DFT results

PBEsol (partly with r2SCAN force constants) + T-matrix predicts that Hf<sub>C</sub> in 3C-silicon carbide (neutral, Hf relaxed off-center, resembling a vacancy-interstitial pair) (remark: not checked against measurements; from a small supercell, whose images affect the defect strongly) has a first (lowest) phonon-scattering resonance frequency, from phase shifts, whether sharp or broad of 2.9 THz.